{"compound": "BaAg2O2", "space_group": "I41/amd", "method": "r²SCAN", "energy of formation [eV per atom]": -1.28}
{"compound": "CoGeTe", "space_group": "P2_1/c, no. 14", "method": "r2SCAN+rVV10", "energy of formation [eV per atom]": -0.16}